DFT results

- Ba2CN2I2 [C2/m], neutral C on the I site (C_I), 28 atoms per supercell: hybrid DFT (HSE06) calculated widest DOS gap near the Fermi level EF 3.480 eV, calculated energy of the lowest unoccupied state relative to the highest occupied state 3.480 eV, total magnetization of the cell 3 Bohr magnetons, maximum local spin moment 2.396 Bohr magnetons
- AlGaSeS [P-3m1]: HSE06+D3(BJ) calculated widest DOS gap near the Fermi level EF 1.924 eV, calculated energy of the lowest unoccupied state relative to the highest occupied state 1.924 eV
- Zn3Sn2O7 [Cmc21]: hybrid DFT (HSE06) calculated widest DOS gap near the Fermi level EF 3.015 eV, calculated energy of the lowest unoccupied state relative to the highest occupied state 3.015 eV
- Al5B20C2N23 [P1], widely separated impurity pair: DFT-PBEsol (remark: doubtful: the cell isn't fully relaxed) calculated widest DOS gap near the Fermi level EF 2.734 eV, calculated energy of the lowest unoccupied state relative to the highest occupied state 0.000 eV